Simulation summary

crystal  case  method  remark  result
a-HfO$_{2}$ with an OH site density of 6.7 sites/nm²  reaction O-H* + ZrCl4 → O-ZrCl3* + HCl, 1.19 nm² periodic slab model  ωB97M-V//r2SCAN+rVV10  r2SCAN+rVV10 missed its lab check on barriers; one patch of a glass that a learned potential made  transition-state energy relative to the separated reactants -1.66 eV
a-Si$_{3}$N$_{4}$ slab terminated by NH$_{2}$ (4.3 nm⁻²) and NH (4.3 nm⁻²)  reaction N-H* + HfCl4 → N-HfCl3* + HCl at a full inhibitor layer of HCOOH (bound by HCOOH + NH2* → CHO2* + NH3; 4.3 per nm²), 1.16 nm² periodic slab model  HSE06-D3(BJ)//r2SCAN+rVV10  not checked against measurements; its edge-sharing tetrahedra may be unusually reactive; one patch of a glass that a learned potential made; the slab has a lower form  transition-state energy relative to the separated reactants 0.08 eV; surface reaction barrier starting from the adsorbed state 1.75 eV; ΔE$_{TS}$, inhibited minus uninhibited surface, each at its best site 1.58 eV; reaction energy from the separated reactants to the separated products 0.01 eV
bare Mo(110)  reaction [C6H5N]H* + Ru(EtCp)2 → [C6H5N]Ru(EtCp)* + EtCpH (Ru(EtCp)2 = bis(ethylcyclopentadienyl)ruthenium) at a full inhibitor layer of aniline (bound by aniline → C6H6N* + ½ H2; 2.6 per nm²), 1.54 nm² cell  rev-vdW-DF2//r2SCAN+rVV10  not checked against measurements  transition-state energy relative to the separated reactants 2.81 eV; surface reaction barrier starting from the adsorbed state 3.50 eV; ΔE, separated reactants → adsorbed products 2.58 eV; reaction energy from the separated reactants to the separated products 1.79 eV
densified amorphous SiO2  reaction Si-O + HF → Si-F + H-O of one molecule with one Si-O bond, at one 1.64 Å bond picked for a low product, with the attacked Si bonded to 4 O, and the leaving O to 2 Si at an angle of 123° to the bond  PBE0-D3(BJ) on r2SCAN+rVV10 geometries  barely checked against measurements; the glass is a bond-switching model; probably about 0.2 eV too low, to judge by coupled cluster on molecules; a higher saddle may lie on the way  transition-state energy relative to the gas-phase molecule and pristine glass 0.71 eV; transition-state energy above the molecule's lowest state beside the bond 0.51 eV
bare (110) face of tungsten  reaction HfCp(NMe2)3 → C11H22HfN3* + H* (by C-H scission; HfCp(NMe2)3 = (cyclopentadienyl)tris(dimethylamido)hafnium) at a full inhibitor layer of iodoethane (bound by EtI → C2H4* + I* + ½ H2; 2.7 per nm²), less one molecule per cell,, 1.48 nm² periodic slab model  r2SCAN+rVV10  not checked against measurements; an unconfirmed saddle; the inhibitors move aside, over an unknown barrier; the reference layer relaxed to a lower form  transition-state energy relative to the separated reactants -0.69 eV; surface reaction barrier starting from the adsorbed state 0.64 eV; ΔE$_{TS}$, inhibited minus uninhibited surface, each at its best site 2.52 eV
bare TiN(100) surface  reaction Mo(NtBu)2(NMe2)2 → Mo(NtBu)2(NMe2)* + NMe2* (Mo(NtBu)2(NMe2)2 = bis(tert-butylimido)bis(dimethylamido)molybdenum) at a full inhibitor layer of bis(dimethylamino)dimethylsilane (bound by SiMe2(NMe2)2 → SiC4H12N* + C2H6N*; 1.1 per nm²), less one molecule per cell,, 1.78 nm² periodic slab model  optB88-vdW//r2SCAN+rVV10  not checked against measurements; an unconfirmed saddle  transition-state energy relative to the separated reactants -1.78 eV; surface reaction barrier starting from the adsorbed state 1.61 eV; ΔE$_{TS}$, inhibited minus uninhibited surface, each at its best site 0.84 eV
bare (0001) face of ruthenium  reaction Hf(OtBu)4 → Hf(OtBu)3* + OtBu* (Hf(OtBu)4 = tetrakis(tert-butoxo)hafnium) at a full inhibitor layer of acetic acid (bound by AcOH → C2H3O2* + ½ H2; 7.6 per nm²), 1.57 nm² periodic slab model  r2SCAN+rVV10  not checked against measurements; a surface atom is drawn up, over an unknown barrier; from a constrained structure, not a true saddle; the inhibitors move aside, over an unknown barrier  transition-state energy relative to the separated reactants 6.66 eV; surface reaction barrier starting from the adsorbed state 7.41 eV; ΔE$_{TS}$, inhibited minus uninhibited surface, each at its best site 9.10 eV
amorphous phase of HfSiO$_{4}$  reaction Hf-O + HCl → Hf-Cl + H-O of one molecule with one Hf-O bond, for a single typical 2.16 Å bond, target Hf 7-fold coordinated by O, leaving O attached to 1 Si and 2 Hf at 91° and 137° to the bond  PBE0-D3(BJ) on r2SCAN+rVV10 geometries  barely checked against measurements; a learned potential made the glass; probably about 0.2 eV too low, to judge by coupled cluster on molecules; the search is unsure in glasses with a metal; the attacked bond doesn't fully break  transition-state energy relative to the gas-phase molecule and pristine glass 0.47 eV; transition-state energy above the molecule's lowest state beside the bond 0.47 eV
a-Ta$_{2}$O$_{5}$ with an OH site density of 4.7 sites/nm²  reaction O-[C5H13O2Si]* + Hf(NMe2)4 → O-Hf(NMe2)3* + [C5H13O2Si]NMe2 (Hf(NMe2)4 = tetrakis(dimethylamido)hafnium) at a full inhibitor layer of trimethoxy(propyl)silane (bound by Si(nPr)(OMe)3 + H* → SiC5H13O2* + CH4O; 1.6 per nm²), 1.27 nm² periodic slab model  rev-vdW-DF2//r2SCAN+rVV10  not checked against measurements; an unconfirmed saddle; one patch of a glass that a learned potential made; the slab has a lower form  transition-state energy relative to the separated reactants 1.10 eV; surface reaction barrier starting from the adsorbed state 1.89 eV
a-Al$_{2}$O$_{3}$ with an OH site density of 7.2 sites/nm²  reaction OH* + triazole → C2H2N3* + H2O (triazole = 1,2,4-triazole), 1.11 nm² periodic slab model  optB88-vdW//r2SCAN+rVV10  r2SCAN+rVV10 missed its lab check on barriers; a lower path may exist; one patch of a glass that a learned potential made; other bonds change too; the slab has a lower form  transition-state energy relative to the separated reactants -0.37 eV
Cu2O(100) with 5.6 bridging OH per nm² (a model of copper's native oxide)  reaction Ru(cymene)(chd) → Ru(cymene)* + chd (with one of the surface's OH pulled off it and onto the Ru in the product's settled form; Ru(cymene)(chd) = (1,3-cyclohexadiene)(p-cymene)ruthenium), 1.43 nm² cell  r2SCAN+rVV10  this method missed its lab check on barriers; a higher saddle may lie on the way; a lower path may exist; the saddle may be that of another motion  transition-state energy relative to the separated reactants 1.23 eV
amorphous SiBCN with 8% H (modelled as Si28B24N54C8H10)  reaction B-N + H2 → B-H + H-N of one molecule with one B-N bond, at one 1.49 Å bond picked as typical, with the attacked B bonded to 2 N and 1 C, and the leaving N to 1 B and 2 Si at angles of 104° and 129° to the bond  r2SCAN+rVV10  barely checked against measurements; the glass is a bond-switching model; other bonds change too; this glass's gap and easiest reactions may be those of defects; probably about 0.2 eV too low, to judge by coupled cluster on molecules  transition-state energy relative to the gas-phase molecule and pristine glass 1.75 eV; transition-state energy above the molecule's lowest state beside the bond 1.90 eV
amorphous WO$_{3}$ with an OH density of 4.1 nm⁻², as a model of native W oxide  reaction O-H* + Ru(EtCp)2 → O-Ru(EtCp)* + EtCpH (Ru(EtCp)2 = bis(ethylcyclopentadienyl)ruthenium) at a full inhibitor layer of butylphosphonic acid (bound by BuPO3H2 + OH* → PC4H10O3* + H2O; 1.4 per nm²), less one molecule per cell,, 1.46 nm² periodic slab model  optB88-vdW//r2SCAN+rVV10  not checked against measurements; from a constrained structure, not a true saddle; one patch of a glass that a learned potential made  transition-state energy relative to the separated reactants -0.58 eV; surface reaction barrier starting from the adsorbed state 1.06 eV; ΔE$_{TS}$, inhibited minus uninhibited surface, each at its best site -0.20 eV
borophosphosilicate glass (Si$_{28}$B$_{6}$P$_{4}$O$_{75}$, B:P:Si = 3:2:14)  reaction B-O + HCl → B-Cl + H-O of one molecule with one B-O bond, one typical site, d(B–O) = 1.36 Å, ∠B–O–Si = 137°, attacked B coordination 3 O, leaving O coordination 1 B + 1 Si  rev-vdW-DF2 on r2SCAN+rVV10 geometries  barely checked against measurements; the glass is a bond-switching model; probably about 0.2 eV too low, to judge by coupled cluster on molecules; the attacked bond doesn't fully break  transition-state energy relative to the gas-phase molecule and pristine glass 1.36 eV; transition-state energy above the molecule's lowest state beside the bond 1.34 eV
sp²-bonded amorphous BN  reaction B-N + HF → B-F + H-N of one molecule with one B-N bond, attack on B bonded to 3 N, cleaving one typical 1.46 Å bond to N that links 3 B, at 121° and 129° to that bond  rev-vdW-DF2 on r2SCAN+rVV10 geometries  barely checked against measurements; the glass is a bond-switching model; probably about 0.2 eV too low, to judge by coupled cluster on molecules  transition-state energy relative to the gas-phase molecule and pristine glass 0.68 eV; transition-state energy above the molecule's lowest state beside the bond 1.12 eV
Cl-Si(100) surface (2×1, 1 Cl on each dimer atom)  etch step (*Si)2(*SiCl)Si• + COF2(g) → (*Si)2(*SiCl)SiF + COF(g) (the dangling bond taking F from COF2), lateral cell size: 1.18 nm²  HSE06-D3(BJ)//r2SCAN+rVV10  this method missed its lab check on barriers; semilocal DFT tends to lower or remove radicals' barriers  transition-state energy relative to the separated reactants 1.21 eV; reverse activation barrier with respect to the adsorbed final state 1.65 eV
bare (111) face of iridium  reaction MoOCl4 → MoOCl3* + Cl*, 1.02 nm² periodic slab model  RPBE//r2SCAN+rVV10  r2SCAN+rVV10 missed its lab check on barriers; other bonds change too  transition-state energy relative to the separated reactants -0.55 eV
amorphous silicon oxycarbide with 9% C and no H (modelled as Si42C10O64)  reaction Si-O + H2O → Si-OH + H-O of one molecule with one Si-O bond, at one 1.68 Å bond picked for a low transition state and for a low product, with the attacked Si bonded to 3 O and 1 C, and the leaving O to 2 Si at an angle of 125° to the bond  r2SCAN+rVV10  barely checked against measurements; the glass is a bond-switching model; probably about 0.2 eV too low, to judge by coupled cluster on molecules  transition-state energy relative to the gas-phase molecule and pristine glass -0.21 eV; transition-state energy above the molecule's lowest state beside the bond 0.34 eV
hydroxylated (-111) surface of monoclinic ZrO$_{2}$, with 4.5 bridging OH groups per nm²  reaction O-H* + SiMe2(NMe2)2 → O-SiMe2(NMe2)* + HNMe2 (SiMe2(NMe2)2 = bis(dimethylamino)dimethylsilane), 1.33 nm² periodic slab model  r2SCAN+rVV10  this method missed its lab check on barriers  transition-state energy relative to the separated reactants -0.55 eV
bare Cu(111)  reaction [C6H5S]* + Ru(EtCp)2 → EtCp* + [C6H5S]Ru(EtCp) (Ru(EtCp)2 = bis(ethylcyclopentadienyl)ruthenium) at a full inhibitor layer of benzenethiol (bound by PhSH → C6H5S* + ½ H2; 5.4 per nm²), 1.48 nm² cell  r2SCAN+rVV10  not checked against measurements; a surface atom is drawn up, over an unknown barrier; an inhibitor lifts off the surface, over an unknown barrier; an unconfirmed saddle  transition-state energy relative to the separated reactants 2.83 eV; surface reaction barrier starting from the adsorbed state 3.44 eV
bare C54-TiSi2(001)  reaction Hf(NMe2)4 → C8H23HfN4* + H* (by C-H scission; Hf(NMe2)4 = tetrakis(dimethylamido)hafnium) at a full inhibitor layer of 3-hexyne (bound by hexyne → C6H9* + H*; 2.6 per nm²), 1.57 nm² cell  optB88-vdW//r2SCAN+rVV10  not checked against measurements; the slab has a lower form  transition-state energy relative to the separated reactants 0.79 eV; surface reaction barrier starting from the adsorbed state 1.63 eV; ΔE$_{TS}$, inhibited minus uninhibited surface, each at its best site 3.10 eV
PSG with a cation fraction P/(P + Si) of 1/9 (model Si$_{32}$P$_{4}$O$_{74}$)  reaction P-O + HCl → P-Cl + H-O of one molecule with one P-O bond, one typical site, d(P–O) = 1.57 Å, ∠P–O–Si = 134°, attacked P coordination 4 O, leaving O coordination 1 P + 1 Si  PBE0-D3(BJ) on r2SCAN+rVV10 geometries  barely checked against measurements; the glass is a bond-switching model; probably about 0.2 eV too low, to judge by coupled cluster on molecules  transition-state energy relative to the gas-phase molecule and pristine glass 2.28 eV; transition-state energy above the molecule's lowest state beside the bond 2.69 eV